Pb2CdBr6 (lead cadmium bromide) in P-31m, #162
functional: r2SCAN+rVV10
enthalpy of formation: -1.22 eV atom⁻¹

Fe2InSi (iron indium silicide) in P4/mmm, #123
functional: RPA@PBEsol
remark: doubtful: it includes the strain energy of another functional's geometry
enthalpy of formation: 0.01 eV atom⁻¹

PbRuO3 (lead ruthenium oxide) in P6_3/mmc, #194
functional: r²SCAN
enthalpy of formation: -1.10 eV atom⁻¹

intermetallic Y2ZrCu6 in P6/mmm, #191
functional: PET-OMat-S (machine-learned potential)
enthalpy of formation: -0.18 eV atom⁻¹

Lu3O (lutetium oxide) in P6_322, #182
functional: SevenNet-l3i5 (machine-learned potential)
enthalpy of formation: -1.49 eV atom⁻¹

C2H4O2SSe in Pc
functional: r2SCAN+D3(BJ)
enthalpy of formation: -0.35 eV atom⁻¹

intermetallic PtAg3 in I4/mmm, #139
functional: OFR2
enthalpy of formation: 0.00 eV atom⁻¹

CsFeF6 (cesium iron fluoride) in R-3, #148
functional: r²SCAN
enthalpy of formation: -2.36 eV atom⁻¹

intermetallic EuMgBi2 in I4/mmm, #139
functional: r²SCAN
enthalpy of formation: -0.72 eV atom⁻¹

Zr2SbP in P63/mmc
functional: LDA
remark: doubtful: it includes the strain energy of another functional's geometry
enthalpy of formation: -1.25 eV atom⁻¹

ZnPbSSe in R3m
functional: LDA
enthalpy of formation: -0.50 eV atom⁻¹

Au12In3Sn in P4/mmm
functional: LDA
remark: doubtful: it includes the strain energy of another functional's geometry
enthalpy of formation: -0.06 eV atom⁻¹